First-principles data

- Ag2ZnSiS2Te2 (Fmm2): MACE-MPA-0 (machine-learned potential) average volume per atom 25.9 Å³ per atom